DFT results

A neutral O-site vacancy (V$_{O}$) in ecandrewsite (zinc metatitanate) (O-rich) was studied in DFT-HSE06, where its formation energy equals 5.19 eV. Within DFT-r2SCAN, cubic iridium antimonide IrSb$_2$ (Pa$\bar{3}$, #205) is found to have a density of 10.80 g/cm³, an energy above competing phases of 155 meV/atom, a cohesive energy of 4.33 eV/atom and a states at Fermi level of 0.85 per eV per atom. In experiments on IrSb2 (P21/c), the density is 10.98 g/cm³ (300 K).